Calculated properties

- a-SiO₂ (4.1 OH/nm²), reaction O-H* + AlMe2(OiPr) → O-AlMe(OiPr)* + CH4 (AlMe2(OiPr) = isopropoxodimethylaluminium) at a full inhibitor layer of bis(dimethylamino)dimethylsilane (bound by SiMe2(NMe2)2 + H* → SiC4H12N* + C2H7N; 2.1 per nm²), surface cell area 1.45 nm²: r²SCAN+rVV10 (remark: not checked against measurements; one patch of a glass that a learned potential made; the slab has a lower form) apparent barrier (transition state vs. separated reactants) -0.16 eV, ΔE‡ (from the adsorbed state) 1.27 eV, inhibitor-induced shift in transition-state energy (inhibited minus uninhibited surface, each at its best site) 1.05 eV, ΔE, separated reactants → adsorbed products -1.76 eV, reaction energy to the fully separated products, referenced to the separated reactants -1.77 eV